Simulation summary

Within DFT-r2SCAN, an O atom (bonded to 1 In, 1 Ga and 2 Zn; 2.74 Å from the defect) at interstitial H (charge -1; as H on metal; nearest metals Ga at 1.8 Å, In at 1.9 Å, Ga at 3.1 Å, Ga at 3.3 Å and Ga at 3.3 Å) in amorphous indium gallium zinc oxide with an atomic ratio of In:Ga:Zn = 1:3:2 (remark: not checked against measurements; a learned potential made the glass; usually not the lowest form at this charge; includes a lasting rearrangement of the glass; without the cell's charged background, about 0.2 eV higher per unit of positive charge; with the core hole its sign may differ) is found to have an initial-state ΔBE(O 1s) vs. the O mean in the defect-free film of 0.33 eV and an initial-state oxygen 1s core-electron binding energy minus that of the same atom without the defect of -0.16 eV.
Within rev-vdW-DF2, the reaction Mo((CH3)3CNH)((CH3)3CN)N* → Mo((CH3)3CN)2N* + H* on Mo/N-terminated β-Mo2N(001) (remark: this method missed its lab check; the program warned about an electronic state; the barrier may be far too high, as the path may not begin at the reactant's lowest pose) is found to have a transition-state energy relative to the adsorbed reactant of 1.21 eV.
a free pair of neutral lutetium and lead atoms (lowest electronic state found, relative to the separated-atom limit) was studied in scalar-relativistic PBE0 (remark: not checked against measurements; lacks spin-orbit coupling, which matters here), where its interatomic potential energy U(r) at r = 1.2 Å equals 139.2 eV, its interatomic potential energy U(r) at r = 1.3 Å equals 92.73 eV, its interatomic potential energy U(r) at r = 1.4 Å equals 62.12 eV, its interatomic potential energy U(r) at r = 1.5 Å equals 41.69 eV, its interatomic potential energy U(r) at r = 1.6 Å equals 27.93 eV and its interatomic potential energy U(r) at r = 1.8 Å equals 12.22 eV.
The ligand transfer F* + BCl3 → Cl* + BFCl2, which hands Cl to a top Mg atom (originally bonded to 5 F; already with 1 Cl in place of as many F) on MgF2(110) surface (1.58 nm² slab cell) was studied in RPBE//r2SCAN+rVV10 (remark: not checked against measurements; a state may be metastable), where its ΔEr between separated reactants and separated products, surface in its lowest-lying structure found equals -0.03 eV.
Within HSE06 + one-dimensional multiphonon theory, the point defect Zn_Sn in rutile SnO2 (M_tot = 1 μ_B at q = -1, M_tot = 0 μ_B at q = -2) (remark: the carrier changes its orbital on the way; from an extrapolated curve; near or past the s-wave limit, so it only shows fast capture; such values missed their lab check badly, and real capture can be far faster) is found to have a hole capture cross-section σp at 300 K via direct multiphonon emission, defect charge q = -2 before capture of 2.9e-12 cm², a hole capture cross-section σp at 150 K via direct multiphonon emission, defect charge q = -2 before capture of 6.4e-12 cm², a hole capture cross-section σp at 450 K via direct multiphonon emission, defect charge q = -2 before capture of 1.7e-12 cm², a hole capture coefficient Cp at 300 K by direct multiphonon capture, initial charge state -2 of 2.9e-05 cm³/s and a thermal activation energy of σp near 300 K, hole capture by the defect in charge state -2 of -0.03 eV.
Within r2SCAN molecular dynamics, the recoil ejection of O from the surface of bare amorphous HfO2 (O atom 1.21 Å below the topmost atom, with 3 O-Hf bonds to the surface, 11.13 eV recoil along the outward surface normal, 1.19 nm² cell, 0 K, single trajectory) (remark: a learned potential made the glass) is found to have an O height change z(59.83 fs) − z(0) of 3.51 Å and an O height change z(77.35 fs) − z(0) of 4.02 Å.
I migration by the interstitial mechanism in NiSi [Pnma] (at rest I takes a site of Si and pushes that atom out, in the slowest direction, along [001]) was studied in PBEsol + harmonic transition-state theory on rescaled r2SCAN geometries and vibrations (remark: not checked against measurements; the lowest interstitial has a host atom off its site, which may take a high barrier to reach; the small cell strains the interstitial, raising its energy; the small cell strains the saddle, raising its energy; one saddle of the network is mostly a move of host atoms, with an assumed prefactor; most of the impurity would be trapped at vacancies, so a measured diffusivity would be lower), where its log10 of the diffusion coefficient in m²/s at 100 °C equals -38.0, its log10 of the diffusion coefficient in m²/s at 400 °C equals -24.0, its log10 of the diffusion coefficient in m²/s at 800 °C equals -17.6, its diffusion Ea (local Arrhenius slope, 400 °C) equals 2.31 eV and its log10 of the diffusion pre-exponential factor D0 (m²/s) at 400 °C equals -6.7.
Within r2SCAN+rVV10, the reaction H2Se(g) → SeH* + H* (dissociative adsorption; SeH goes to the In atom and H to the P atom) at the two atoms of one dimer (bare In and bare P) on adsorbate-free InP(001)-2×4 with mixed dimers (A_cell = 2.77 nm²) (remark: this method missed its lab check on barriers) is found to have an E_act (adsorbed reactants → TS) of 0.15 eV, a transition-state energy relative to the separated reactants of -0.41 eV and a backward energy barrier of 0.98 eV.
An ordered monolayer of the carboxylic acid C7H6O2 (R-COOH → RCOO* + ½ H2, R = phenyl) on pristine W(110) (surface density 4.04 molecules per nm², 2 in each cell) was studied in BEEF-vdW on rev-vdW-DF2 geometries (remark: not checked against measurements; a carboxylate has bent over, and binds through its carbon too; a ring has leant over, and binds through its carbons), where its energy of reaction per attached molecule starting from the unfunctionalised substrate and the gas (negative if downhill) equals -1.79 eV.
A N_O-v_Mg pair in rock salt MgO (charge -1, S = 1, approximately C2v symmetry) was studied in DD-PBE0 on HSE06 geometries, where its sum of Mg atomic spin populations equals 0.07 electrons, its sum of N atomic spin populations equals 1.68 electrons and its sum of O atomic spin populations equals 0.26 electrons.
the gas-phase dissociation InCl2(iPr-amd) → InCl(iPr-amd) + Cl (iPr-amd: N,N'-diisopropylacetamidinato) was studied in ωB97M-V//ωB97X-D3(BJ) (remark: not checked against measurements), where its BDE(0 K) equals 4.11 eV.
Within r2SCAN+rVV10, a 3-atom Re cluster on α-cristobalite SiO2(101) with 4.9 single silanols per nm² (unreacted with the surface) (remark: this method missed its lab check; may include a change of the surface itself; rests on an intact structure that is metastable against reacting with the surface; the flat form isn't level) is found to have an energy of the heaped or upright form relative to the flat-lying form of 0.17 eV.
Within ωB97X-D3(BJ), gaseous LaCl3(thf)⁺ (doublet, cation of: trichloro(tetrahydrofuran)lanthanum) is found to have a highest Cl Hirshfeld spin population of 0.51 and a Hirshfeld spin population on the tetrahydrofuran ligand of 0.00.
Within TASK on r2SCAN+rVV10 geometries, a short-circuited TaN(111)/Hf0.5Zr0.5O2(001)/TaN(111) capacitor with a polar Pca2_1 film and Ta-terminated electrodes (8 cation planes thick, ordered alloy, rock-salt TaN strained to the film, abrupt single-domain model, polarization relative to cubic fluorite, 1/2 O removed per outermost cation at the top interface, polarized away from the top interface) (remark: not checked against measurements; an electrode reconstructed) is found to have an out-of-plane internal field E_int in the film (positive if parallel to the polarization) of 3.5 MV/cm.
The point defect Tc_Si in 4H-SiC [P63mc] (4H polytype, charge +1, spin 1, on the quasi-cubic site of Si, about C3v symmetry, nucleus: C with 4 Si at 1.88 to 1.89 Å, 4.81 Å from the atom with the most spin, mean of 3 alike) was studied in DFT-HSE06, where its A_iso(¹³C) equals 1.10 MHz, its dipolar part of the ¹³C hyperfine interaction, (A∥ − A_iso)/2 equals 0.36 MHz, its site spin magnetisation (Voronoi-cell integration) equals 0.004 electrons and its local p-channel spin population (PAW-sphere projection) equals 0.002 electrons.
Within optB88-vdW//rev-vdW-DF2, SiH3 adsorbed on Co/Si-terminated CoSi(100) precovered with 3.2 Me-amd per nm² (1.56 nm² cell, Me-amd: N,N'-dimethylacetamidinate) (remark: the same calculation in rev-vdW-DF2 missed its lab check on clean surfaces; the layer has a lower arrangement that the search missed; the clean surface's cell may differ in width) is found to have an E_ads − E_ads(clean surface), positive if weaker of 0.23 eV.
A C atom (bonded to H, 2 C and Co; one of 5 alike) of intact adsorbed CoCp(CO)2 on bare (0001)-oriented β-Si3N4 surface (adsorption density 0.67 nm⁻²) was studied in PBEsol ΔSCF on r2SCAN+rVV10 geometries (remark: not checked against measurements; the surface is metastable, as it has a lower form), where its core-level C 1s binding-energy shift (relative to C bonded to H, 2 C and Co in gaseous CoCp(CO)2) equals -0.56 eV.
In migration by the vacancy mechanism in IrSi [Pnma] (on Si's site, paired with a vacancy of Si, axes b < a < c) was studied in DFT-r2SCAN (remark: this method missed its lab check; an upper bound), where its diffusion activation energy at constant vacancy concentration equals 1.04 eV.
the dissociation of adsorbed cyclopentadienylaluminium dichloride into adsorbed AlCl2 and adsorbed cyclopentadienyl on the (110) surface of Al/Ru-terminated RuAl was studied in optB88-vdW//rev-vdW-DF2 (remark: this method puts whole depositions too far uphill; an adsorbate's ring lies on the surface, and has nearly left its metal), where its reaction energy for separately adsorbed reactants and products equals 0.21 eV.
wurtzite Al0.67Sc0.33N in which Zn replaces 4.17% of the cations and O replaces 4.17% of the anions (zero stress, one Al30Sc16Zn2N46O2 SQS supercell, best unconstrained minimum-energy path found for switching 48 f.u.) was studied in r2SCAN+rVV10 (remark: not checked against measurements), where its activation barrier for ferroelectric switching equals 65.7 meV per formula unit.
Within transition-state theory on rev-vdW-DF2//r2SCAN+rVV10, the reaction Si3H8(g) → Si2H5* + SiH3* (dissociative adsorption; Si2H5 goes to the Si adatom and SiH3 to the Si rest atom) at an adatom and the nearest rest atom (bare Si and bare Si) on bare Si(111) 2×2 surface with Si adatoms (A_cell = 1.54 nm²) (remark: r2SCAN+rVV10 missed its lab check on barriers) is found to have a log10 k for the surface reaction of the adsorbed reactant (k in s⁻¹, 800 °C) of 9.6 and a log10 k for the surface reaction of the adsorbed reactant (k in s⁻¹, 1000 °C) of 10.0.
The point defect P_i in TaC [Fm-3m] (P kicks out one C and occupies its site, P2 partial pressure of 1 bar, neglecting compound formation) was studied in RPBE on rescaled r2SCAN geometries (remark: not checked against measurements; the small cell strains the interstitial, raising its energy), where its common logarithm of the equilibrium P-to-host atom ratio in solid solution at 100 °C equals -88.8, its common logarithm of the equilibrium P-to-host atom ratio in solid solution at 400 °C equals -51.0 and its common logarithm of the equilibrium P-to-host atom ratio in solid solution at 800 °C equals -33.4.
Within DFT-PBEsol, wurtzite GaN with Mg on 12.5% of the cation sites and Sn on 12.5% of the cation sites (stress-free, one quasi-random Ga36Mg6Sn6N48 cell, uniform polarization reversal through the layered hexagonal structure) (remark: not checked against measurements) is found to have an activation barrier for ferroelectric switching of 350.9 meV per formula unit, an energy difference between the reversed and initial states at fixed dopant positions of -1.8 meV per formula unit and a switched charge density along c divided by two (Ps) of 127.2 μC cm⁻².
H interstitial in an amorphous In-Nb mixed oxide (In:Nb = 5:1 by moles of metal) was studied in DD-PBE0 (remark: a learned potential made the glass; not checked against measurements; single trapped electrons weren't searched, and may be lower in hybrids; some of its traps are shallow in r2SCAN, and may ionise in a larger cell), where its standard deviation over sites of the Fermi level at which charge states +1 and -1 have equal formation energy equals 0.24 eV and its standard deviation of the (+1/-1) charge transition level over sites, after any downhill hop in each charge state equals 0.22 eV.
the reaction Ti(CH3)2Cp2* → Ti(CH3)2(Cp)* + (Cp)* on Si-terminated C49-TiSi2(021) (axes a < c < b) was studied in rev-vdW-DF2 (remark: this method missed its lab check; the path may rise further; the barrier may be far too high, as the path may not begin at the reactant's lowest pose; only an estimate, as no saddle converged), where its transition-state energy relative to the adsorbed reactant equals 1.47 eV and its transition-state energy referenced to the vapor-phase reactant equals 0.22 eV.
A Sc_Hf-v_O pair in ordered Hf0.5Zr0.5O2 [Pc] (O position, neighbour shell 2 Hf + 2 Zr averaging 2.19 Å, spin moment 1 μB at q = -2, 0 μB at q = -3, metastable at q = -3) was studied in DFT-HSE06 (remark: the pair isn't bound at some charges; the host also self-traps holes; such energies were too low in their lab check), where its vertical emission energy for radiative capture of a hole by the defect in charge state -3 equals 4.79 eV.
Within r2SCAN on HSE06 geometries, a Hf_Al-Y_Al pair in wurtzite AlN [P63mc] (charge 0, spin 1/2, about C1 symmetry, nucleus: Hf with 4 N at 2.02 to 2.10 Å, part of the defect and with the most spin) is found to have a site spin magnetisation (Voronoi-cell integration) of 0.306 electrons.
SiH4* on TaSi2(10-12) (Si-terminated) with 9.2 Cl per nm² pre-adsorbed (slab cell with a surface area of 1.53 nm²) was studied in RPBE//rev-vdW-DF2 (remark: the same calculation in rev-vdW-DF2 missed its lab check on clean surfaces; the surface itself rearranges; an adsorbed state may be short-lived; the layer has a lower arrangement that the search missed; may include a further rebuilding of the surface; the layer is metastable; the clean surface was searched harder than the layer; it binds differently on the clean surface), where its E_ads − E_ads(clean surface), positive if weaker equals 0.29 eV.
An O atom (bonded to 3 In and 1 Ga; 3.16 Å from the defect) at an O vacancy (charge +2; the missing O was bonded to 2 In and 2 Ga; nearest metals In at 1.8 Å, Ga at 2.1 Å, In at 2.2 Å, Ga at 2.6 Å and Ga at 3.4 Å) in amorphous In-Ga-O with In:Ga = 2:1 was studied in DFT-r2SCAN (remark: such values missed their lab check; a learned potential made the glass; includes a lasting rearrangement of the glass; the sign means little, as η is near 1), where its ¹⁷O NMR quadrupolar coupling parameter C_Q equals 2.56 MHz and its EFG tensor asymmetry equals 0.92.
A B_Si-Ti_Hf pair in zircon-type HfSiO4 (charge 0, spin 1/2, about Cs symmetry, nucleus: O with 1 Si at 1.62 Å, 1 Hf at 2.09 Å and 1 Ti at 2.26 Å, 2.67 Å from the atom with the most spin, mean of 2 alike) was studied in PBEsol on HSE06 geometries (remark: a lower, rearranged state exists), where its ¹⁷O isotropic hyperfine coupling constant equals -3.73 MHz, its A_dip(¹⁷O) (A∥ = A_iso + 2A_dip) equals -6.29 MHz, its ¹⁷O CQ equals 2.65 MHz and its site spin magnetisation (Voronoi-cell integration) equals 0.037 electrons.
MoSSe (Se-Mo-S upward) sliding atop MoSSe (S-Mo-Se upward) from AbA BcB to AbA CaC stacking (vertical pressure Pz = 4 GPa, site labels in bottom-up order, uppercase anions) was studied in r2SCAN+rVV10 (remark: not checked against measurements), where its max. interlayer shear stress equals 1039 MPa, its 2D elastic stiffness c11 (single layer) equals 132.2 N/m and its 2D elastic stiffness c12 (single layer) equals 31.5 N/m.
Ti substituting for Co at the coincidence interface of Si-terminated CoSi2(111) with Si-terminated 3C-SiC(111) (one solute atom per 1.10 nm², matched at 9:13 surface cells, rotated by 13.9°, SiC strained by 1.5% and 1.5%) was studied in DFT-r2SCAN (remark: this method missed its lab check; an idealized interface, with no sites tried inside the SiC; may depend strongly on the coverage), where its Rice-Wang strengthening energy per solute atom (positive = strengthening, negative = embrittling), solute remaining on the CoSi2 surface equals -0.11 eV and its solute effect on work of separation, ΔW_sep per unit area, solute on the CoSi2 cleavage surface equals -0.02 J m⁻².